{"compound": "A15 Nb3Ir", "system": "Pb atom occupying a Nb lattice site, 1 in 24", "method": "r2SCAN-L", "remark": "doubtful: it includes the strain energy of another functional's geometry", "substitution energy E_sub [eV]": 1.83}